Computed values

Calculations on an O atom (bonded to 2 Ga and 2 Zn at 1.84 to 2.37 Å) in non-crystalline Ga-Zn oxide of metal composition Ga:Zn = 1:2 (pristine, quenched model 5) with r2SCAN (remark: such values missed their lab check; a learned potential made the glass) yield a ¹⁷O C_Q of 3.66 MHz and an electric field gradient asymmetry parameter of 0.31. With PBEsol ΔSCF on r2SCAN+rVV10 geometries, we obtain for a C atom (in a molecule with no bond to the surface; bonded to H and 2 C) of intact adsorbed 2,2,6,6-tetramethyl-3,5-heptanedione (enol) on α-cristobalite SiO2(101) with OSiMe3 and OH coverages of 2.4 and 2.4 nm⁻² (surface coverage 0.61 nm⁻²) (remark: its lab check passed, but had no case like this; one of several forms of this termination) a C 1s BE (vs. E_vac of the adsorbate-free surface, one-point calibration to experiment) of 289.73 eV. With ωB97M-V/SMD//B3LYP-D4, we obtain for the cleavage of the Si–O bond by H3PO4 in water for the Si(OH)3-OSiH3 cluster model of SiO2 (6 extra explicit H2O, [etchant] = 1 M, associative pathway) (remark: this method missed its lab check; in ωB97M-V/SMD it lies below a neighboring minimum, so is no barrier from that side) a ΔG‡(TS2, H transfer) measured from the separated reactants at 25 °C of 60.1 kJ mol⁻¹. Calculations on the Y_Zr–P_Si pair in zircon-type ZrSiO4 (charge state 0, C_2v symmetry) with RPBE at r2SCAN's lattice yield a ⟨d(P–O)⟩ over 4 O neighbors of the defect P of 1.548 angstrom. With r2SCAN molecular dynamics, we obtain for the recoil ejection of SiF from the surface of Si(110) with one Si-H bond per outermost atom, of which 9.6 per nm² are converted to Si-F (SiF group with 3 Si–Si bonds to the solid and its Si at 1.34 Å below the outermost atom, launched as a whole with 8.71 eV along the outward normal, 1.25 nm² surface cell, T = 0 K, single trajectory) a kinetic energy of the SiF centre-of-mass motion normal to the surface after 8.89 fs of 7.81 eV, a kinetic energy of the SiF centre-of-mass motion normal to the surface after 18.4 fs of 6.02 eV, a kinetic energy of the SiF centre-of-mass motion normal to the surface after 29.08 fs of 4.24 eV, a kinetic energy of the SiF centre-of-mass motion normal to the surface after 42.29 fs of 2.87 eV, a kinetic energy of the SiF centre-of-mass motion normal to the surface after 58.42 fs of 1.78 eV and a kinetic energy of the SiF centre-of-mass motion normal to the surface after 80.29 fs of 0.93 eV. With r2SCAN on r2SCAN+rVV10 geometries, we obtain for a surface Hf atom (bonded to 4 F and 4 O; 2.2 Å below the adsorbate-free surface's top heavy atom) beside intact adsorbed SiH2(NHtBu)2 on fluorinated monoclinic HfO2(-111) surface (18.3 F/nm²) (surface coverage 0.76 nm⁻²) (remark: the surface is metastable, as it has a lower form; a bond of the surface opens; less sure, as electrons probably drifted into a level that the hole pulls down) a Bader charge of Hf with the core hole (hole charge included) of 2.83 e. Calculations on the reaction Al(CH3)2* + H* → AlCH3* + CH4(g) (elimination from an adsorbed fragment; the group's CH3 leaves with the other site's H) at two bonded surface atoms (Ga-H and N-Al(CH3)2) on otherwise clean GaN(10-10) surface (surface cell area 1.32 nm²) with r2SCAN+rVV10 (remark: the surface rearranged as it relaxed) yield a TS distance between the C and H atoms that become bonded of 1.33 angstrom, a transition-state interatomic distance of the Al–C bond broken in the reaction of 2.19 angstrom, a transition-state interatomic distance of the Ga–H bond broken in the reaction of 1.96 angstrom and a lower bound on the TS imaginary frequency of 934 1/cm. With RPBE//r2SCAN+rVV10, we obtain for the reaction Bi (adatom) + As (top layer) → Bi (top layer) + As (adatom) (incorporation of an adatom) on bare InAs(110) surface (surface cell area 1.57 nm²) (remark: not checked against measurements) an E_incorp (negative if energetically favourable) of 0.47 eV. With ωB97M-V/C-PCM//B3LYP-D4 with no outer waters and a literature proton hydration energy, we obtain for the aqueous equilibrium [Ru(C2H3O2)2(H2O)4]⁺ ⇌ [Ru(C2H3O2)2(OH)(H2O)3] + H⁺ (ligand, in any protonation state: acetate) (remark: the same calculation in ωB97M-V/SMD missed its lab check) an acid ionization constant (pK_a) at 25 °C of -2.6. Calculations on a Zn atom (in C2H5Zn; bonded to C, and to 3 Co of the surface) of the adsorbed product of the step ZnEt2 → ZnEt* + Et* on bare Co(0001) (coverage 1.19 per nm²) with RPBE ΔSCF on r2SCAN+rVV10 geometries (remark: not checked against measurements; the product may have lower forms) yield a work-function-corrected Zn 2p3/2 core-level shift relative to Zn bonded to 2 C in gaseous ZnEt2 (adsorbate-free surface Φ added) of -2.37 eV. With RPBE//r2SCAN+rVV10, we obtain for the reaction Ga* + 3 F* + 3 HCOOH(g) → Ga(HCOO)3(g) + 3 HF(g) at the added Ga atom (originally bonded to 6 F) on (01-12) surface of GaF3 with one extra GaF3 unit (surface unit cell of 2.01 nm²) (remark: r2SCAN+rVV10 missed its lab check on which materials etch) a net reaction energy per atom removed of 0.85 eV. With r2SCAN, we obtain for Mg on Ga's site with added H near the interface of Si3N4 on the polar faces of Al0.25Ga0.75N (cation-polar (0001) Al0.25Ga0.75N/Si3N4 interface #1, site 3.1 Å into Al0.25Ga0.75N) (remark: one site in one model; its depth differs with its charge; not checked against measurements) a binding energy of H referenced to interstitial H (5.8 Å into Al0.25Ga0.75N), Fermi energy at the VBM of Al0.25Ga0.75N, positive = bound of 1.52 eV, a dissociation energy to interstitial H 5.8 Å inside the Al0.25Ga0.75N, Fermi level at the middle of the Al0.25Ga0.75N band gap of 1.52 eV and a binding energy (positive if bound) relative to interstitial H 5.8 Å into the Al0.25Ga0.75N, Fermi level at the CBM of Al0.25Ga0.75N of 1.00 eV. Calculations on a Ga atom (bonded to 5 O; 3.54 Å from the defect) at interstitial H (charge +1; as a hydroxyl; nearest metals Ga at 2.4 Å, Ga at 2.5 Å, Ga at 2.6 Å, In at 2.8 Å and Zn at 2.8 Å) in amorphous In-Ga-Zn oxide (In:Ga:Zn = 2:3:1) with HSE06 on r2SCAN geometries (remark: such values missed their lab check; a learned potential made the glass; the sign means little, as η is near 1) yield a ⁷¹Ga quadrupolar coupling constant C_Q of 17.0 MHz. With ωB97M-V//ωB97X-D3(BJ), we obtain for gas-phase PH3 activation by RhCl(CO)2 through oxidative addition to yield RhH(PH2)Cl(CO)2 an Eckart tunneling correction factor for the highest transition state at 100 °C of 1, an Eckart tunneling correction factor for the highest transition state at 200 °C of 1, an Eckart tunneling correction factor for the highest transition state at 300 °C of 1 and an Eckart tunneling correction factor for the highest transition state at 400 °C of 1. Calculations on an In atom (bonded to 5 O at 2.04 to 2.32 Å) in non-crystalline In-Zn oxide of metal composition In:Zn = 2:1 (pristine, quenched model 7) with r2SCAN (remark: such values missed their lab check, which had only other elements; a learned potential made the glass) yield an indium-115 quadrupolar coupling C_Q of 268 MHz and an electric field gradient asymmetry parameter of 0.78. With r2SCAN, we obtain for an In atom (with a share of the trapped electrons; neighbours O at 2.09, 2.14, 2.15 and 2.23 Å; nearest metal Zn at 2.81 Å; 1.99 Å from the defect) at an O vacancy with one H 2.1 Å away (charge -1; as H on metal; the missing O was bonded to 2 In and 2 Zn; the metals nearest to the vacant site are Zn at 1.7 Å, In at 2.0 Å, Zn at 2.3 Å, In at 2.6 Å and Zn at 2.6 Å) in non-crystalline In-Zn oxide of metal composition In:Zn = 1:3 (remark: a learned potential made the glass; it may ionize in a larger cell; metals trap two of the electrons, and in HSE06 such forms are almost never as stable as charge +1) an additional s electron count in the atom's sphere compared with its defect-free value of 0.07. Calculations on the first intermediate in the aqueous oxidation of the Ge-Si bond of Ge(OSiH3)2(SiH3)-SiH3 (a cluster model of SiGe under its native oxide) by H2O2 (3 further explicit waters, etchant at 1 mol/L, multistep oxidation; at this point: with the bond whole) with B3LYP-D4/C-PCM yield a Ge–Si distance to the leaving group of 2.421 angstrom. Calculations on a surface Al atom (bonded to 3 O, and to O of the adsorbate; 0.2 Å above the adsorbate-free surface's top heavy atom; one of 3 alike) beside intact adsorbed dicobalt hexacarbonyl tert-butylacetylene on clean α-Al2O3(0001) (surface coverage 0.73 nm⁻²) with PBEsol ΔSCF on r2SCAN+rVV10 geometries (remark: its lab check passed, but had no case like this; its calibration, in a metal, may not carry over; a bond of the surface opens) yield an Al 2p3/2 BE (vs. E_vac of the adsorbate-free surface, one-point calibration to experiment) of 78.75 eV. Calculations on the P_Si–Ge_Si pair in beta-trisilicon tetranitride [P6_3/m] (total magnetic moment 1 μB for q = 0 and 0 μB for q = -1, metastable configuration at q = -1) with DD-r2SCAN (remark: one charge is never the lowest (negative U)) yield a (0/−) thermodynamic transition level above the valence band edge of 5.02 eV and a (0/−) thermodynamic transition level below the conduction band edge of 1.93 eV. Calculations on a surface Al atom (bonded to 9 Al, and to N of the adsorbate; 0.1 Å above the adsorbate-free surface's top heavy atom; one of 2 alike) beside the adsorbed product of the step NH3 → NH2* + H* (NH3 dissociates at a bond to H) on bare Al(111) slab (surface coverage 0.91 nm⁻²) with PBEsol ΔSCF on r2SCAN+rVV10 geometries (remark: its lab check passed, but had no case like this; the product may have lower forms) yield a binding energy of the Al 2p3/2 photoemission line (zero at the Fermi level, calibrated using one measured line) of 73.05 eV and an Al 2p3/2 CLS relative to the substrate component of 0.41 eV. With r2SCAN, we obtain for (10-10) cleavage with Bi replacing N atoms at the fracture plane in aluminium nitride (AlN) [P6_3mc] (B4 structure, planar density of bismuth atoms 1.62/nm², equivalent to 1 in 4 primitive cells of the plane, zero net cell charge, atomic layers 1.79 Å apart at the cleavage plane, each half ending in Al and N) a tensile stress across the cleavage plane when rigidly opened by 0.25 Å of 33.2 GPa, a tensile stress across the cleavage plane when rigidly opened by 0.45 Å of 38.4 GPa, a tensile stress across the cleavage plane when rigidly opened by 0.65 Å of 36.1 GPa, a tensile stress across the cleavage plane when rigidly opened by 0.9 Å of 29.2 GPa, a tensile stress across the cleavage plane when rigidly opened by 1.4 Å of 15.3 GPa and a tensile stress across the cleavage plane when rigidly opened by 2.2 Å of 4.56 GPa. With B3LYP-D4/C-PCM with no outer waters, we obtain for TaO(C9H6NO)(OH)3⁻ (aq) (distorted octahedral, singlet, ligand bound by 1 phenolic O and 1 ring N; ligand, in any protonation state: 8-hydroxyquinolinate) a bond distance d(O–H) for the H with the most positive atomic charge of 0.967 angstrom, a zero point energy EZP of 448.6 kJ mol⁻¹ and a number of atoms directly bonded to the tantalum atom of 6. Calculations on Mg on Zn's site next to N on O's site in InGaZnO4 [P2/m] (with its cations ordered, on the O site with 2 Ga + 2 Zn neighbours at a mean 2.03 Å, net spin 1 μB at charge +2 and 0 μB at charge +1, in a metastable form at charge +2) with DD-r2SCAN (remark: one charge is never the lowest (negative U); the pair isn't bound at some charges) yield a (2+/+) thermodynamic transition level above the valence band edge of 1.65 eV and a (2+/+) thermodynamic transition level below the conduction band edge of 2.44 eV. With r2SCAN, we obtain for the Mg_Ga–Al_Ga pair in beta-gallium sesquioxide [C2/m] (charge -1, on the Ga site with 6 O at 1.94 to 2.08 Å, atom: Al with 6 O at 1.83 to 2.04 Å, part of the defect) a ground-state Bader charge of Al of 2.53 e. Calculations on the O-decorated V_N near the interface between Al2O3 and Al0.25Ga0.75N(0001) (interface 1 (Al2O3 on Ga-polar Al0.25Ga0.75N(0001)), 1.5 Å into the Al0.25Ga0.75N) with TASK (remark: one site in one model; the same calculation in HSE06 missed its lab check) yield a defect transition level (+1/-1) above EV of Al0.25Ga0.75N of 3.61 eV. With r2SCAN+rVV10, we obtain for a gain peak (mostly the C-O stretch of CO bonded to W; the higher in wavenumber of 2 such) in the infrared difference spectrum (after less before, reacting groups only, field normal to the surface, 20 cm-1 line width) of the step W(CO)5* → W(CO)4* + CO* (earlier: W(CO)6 dissociates at its bond to CO) on bare ruthenium (0001) substrate (1.0 nm² supercell) (remark: such values missed their lab check in r2SCAN+rVV10; the product may have lower forms) a harmonic vibrational frequency of 2094 1/cm. Calculations on CH2CCHCC adsorbed on the Al/Cu-terminated (001) surface of η2-CuAl, indexed with b < c < a with rev-vdW-DF2 yield a minimum adsorbate–surface C–Al distance of 1.99 angstrom, a longest C-C bond length in the adsorbate of 1.46 angstrom and a d(C–H) in the adsorbate of 1.10 angstrom. Calculations on the etch step CH3F(g) → CH3 (on 1 P) + F (on 1 In) (CH3F breaking its C-F bond) on clean InP(110) surface (surface unit cell of 1.47 nm²) with transition-state theory on HSE06-D3(BJ)//r2SCAN+rVV10 (remark: not checked against measurements) yield a log10 of the rate in s⁻¹ at which a free site reacts over the barrier with the gas at 1 Torr, 25 °C of -5.2, a log10 of the rate in s⁻¹ at which a free site reacts over the barrier with the gas at 1 Torr, 250 °C of -2.2, a log10 of the rate in s⁻¹ at which a free site reacts over the barrier with the gas at 1 Torr, 600 °C of -0.3, a lg(k/s⁻¹) at 25 °C, reactant already adsorbed of -1.8, a lg(k/s⁻¹) at 250 °C, reactant already adsorbed of 3.9 and a lg(k/s⁻¹) at 600 °C, reactant already adsorbed of 7.0. With harmonic transition-state theory on RPBE//rev-vdW-DF2, we obtain for cyclo[CCCHCH(O)CH](ads) → CHCCCHCHO(ads) on Ir(100) a log10 kf(200 °C) in s⁻¹ of 4.4, a log10 kf(300 °C) in s⁻¹ of 6.1, a log10 kf(400 °C) in s⁻¹ of 7.2 and a base-10 logarithm of the reverse reaction rate constant in s⁻¹ at 300 °C of 0.7. With r2SCAN+rVV10, we obtain for a ferroelectric o-phase (Pca21) Hf0.5Zr0.5O2 (001) layer between two grounded Ta-terminated TaN (111) contacts (8-cation-layer single-domain film, chemically ordered alloy, rock-salt TaN electrodes strained to match it, abrupt interfaces, polarization relative to cubic fluorite, N-enriched top interface (1/2 atom added per outermost cation), polarized toward the bottom electrode) (remark: the same calculation in HSE06 missed its lab check; an electrode reconstructed) a Schottky barrier for electrons ΦBn (P away from the contact) of 1.05 eV, a Φn (P pointing toward the interface) of 1.84 eV, a Φp (P pointing away from the interface) of 3.58 eV and a hole barrier Φh at the interface with positive bound polarization charge of 2.79 eV. Calculations on the homogeneous gas-phase protolytic reaction between Sn(CH3)3F and HF producing Sn(CH3)2F2 and CH4 with transition-state theory with Eckart tunneling on PW6B95-D3(BJ)//ωB97X-D3(BJ) (remark: the same calculation in ωB97M-V missed its lab check on rates) yield a log10 k at 100 °C (high-pressure limit, k in cm³ molecule⁻¹ s⁻¹) of -23.1, a log10 k at 200 °C (high-pressure limit, k in cm³ molecule⁻¹ s⁻¹) of -21.0, a log10 k at 300 °C (high-pressure limit, k in cm³ molecule⁻¹ s⁻¹) of -19.6 and a log10 k at 400 °C (high-pressure limit, k in cm³ molecule⁻¹ s⁻¹) of -18.6. Calculations on the reaction Al-O + NH3 → Al-NH2 + H-O of one molecule with one Al-O bond in LaAlO3 in non-crystalline form (one typical site, d(Al–O) = 1.81 Å, ∠Al–O–X = 94°, 97° and 158° to this bond, attacked Al coordination 4 O, leaving O coordination 2 Al + 2 La) with r2SCAN on r2SCAN+rVV10 geometries (remark: the same calculation in r2SCAN+rVV10 missed its lab check on reaction energies; a learned potential made the glass; other bonds change too; the search is unsure in glasses with a metal; the attacked bond doesn't fully break; the search may have missed a lower form) yield a ΔrE relative to the infinitely separated molecule and glass, negative if exoergic of 2.29 eV.